Computed values

We ran PBEsol+D3(BJ) on BiTe2 in No. 12 (remark: doubtful: the gap is so narrow that the bands may be inverted) and found that its hole mass (harmonic mean over directions) is 0.102 m_e.
When BiSc2SbTe6 in No. 6 is calculated with HSEsol (remark: doubtful), the mean electron mass is 0.75 m_e.
We ran r2SCAN+SOC on a neutral Pd vacancy (next to 10 Pd and 2 Y) in YPd7 in Fm-3m (32-atom cell) and found that its density of states within about 0.4 eV of the Fermi level is 0.970 states/eV per atom.
We ran HISS on an atomically thin sheet of GeO and found that its ionization energy is 6.62 eV.
We ran PET-OMat-S (machine-learned potential) on IrFe4 in No. 87 and found that its elastic constant C44 is 117.3 GPa, its Poisson's ratio (Hill average) is 0.244, its longitudinal speed of sound in a polycrystal is 4.817 km/s, its transverse speed of sound in a polycrystal is 2.805 km/s and its elastic Debye temperature is 400.7 K.
When the neutral Al vacancy (next to 9 Al, 2 Ca and 1 Rh) in Al11RhCa in No. 2 (26-atom simulation cell, with respect to the elemental phases) is calculated with PET-MAD-S 1.6 (machine-learned potential), the defect formation energy is 0.58 eV.
When Pb3Se2Te(11-20) in No. 164 (t_film = 6.6 Å) is calculated with r2SCAN+rVV10, the ionization energy is 4.48 eV.
We ran GGA-PBEsol on neutral interstitial Au in AuAgK4P2 in No. 12 (32 atoms/cell) and found that its theoretical widest gap near the Fermi level is 0.578 eV and its theoretical gap between filled and empty levels is 0.000 eV.